Computed values

## Ti6TaRu7 in R-3, (07-72) slab
DFT-r2SCAN results
surface energy: 2.93 J/m^2

## V4Mo3Tc in Pmmm, (112) slab
DFT-r2SCAN results
surface energy: 2.99 J/m^2

## TlHoW2O8 in C2/c, (021) slab
DFT-r2SCAN results
surface energy: 0.83 J/m^2

## Zr4SnB2N2 in P63mc, (10-10) slab
DFT-PBEsol results
surface energy: 2.27 J/m^2

## BeWO4 in F-43m, (110) slab
DFT-r2SCAN results
surface energy: 0.38 J/m^2

## Ti2TaC2N in P63/mmc, (10-10) slab
DFT-r2SCAN results
surface energy: 2.29 J/m^2

## Mg3V2O8 in Cmce, (110) surface
DFT-r2SCAN results
surface energy: 1.03 J/m^2

## ordered Hg0.5Zn0.5Te in I-42d, (100) slab
DFT-r2SCAN results
surface energy: 0.28 J/m^2